Calculated properties

With GGA-PBEsol, we obtain for tetragonal Y4ScSe4 (space group I4/m) an elastic stiffness coefficient c33 of 190.5 GPa, an elastic stiffness coefficient c44 of 18.83 GPa, a Hill-averaged Poisson ratio of 0.311, a polycrystalline P-wave velocity of 4.638 km s⁻¹, a transverse wave speed cT in a polycrystalline solid of 2.430 km s⁻¹ and a Debye temperature from elastic wave velocities of 280.9 K. With GGA-PBEsol, we obtain for Co2AuCuSn4 (space group P-3m1) an elastic stiffness coefficient c33 of 209.4 GPa, an elastic stiffness coefficient c44 of 66.34 GPa, a Hill-averaged Poisson ratio of 0.321, a polycrystalline P-wave velocity of 4.312 km s⁻¹, a transverse wave speed cT in a polycrystalline solid of 2.214 km s⁻¹ and a Debye temperature from elastic wave velocities of 281.2 K. With r2SCAN meta-GGA, we obtain for tetragonal MgPbP2 (space group I-42d) an elastic stiffness coefficient c33 of 77.12 GPa, an elastic stiffness coefficient c44 of 35.66 GPa, a Hill-averaged Poisson ratio of 0.300, a polycrystalline P-wave velocity of 4.381 km s⁻¹, a transverse wave speed cT in a polycrystalline solid of 2.341 km s⁻¹ and a Debye temperature from elastic wave velocities of 261.4 K. With GGA-PBEsol, we obtain for hexagonal Sc3CoIn (space group P6_3/mmc) an elastic stiffness coefficient c33 of 140.3 GPa, an elastic stiffness coefficient c44 of 40.27 GPa, a Hill-averaged Poisson ratio of 0.279, a polycrystalline P-wave velocity of 4.891 km s⁻¹, a transverse wave speed cT in a polycrystalline solid of 2.708 km s⁻¹ and a Debye temperature from elastic wave velocities of 329.1 K.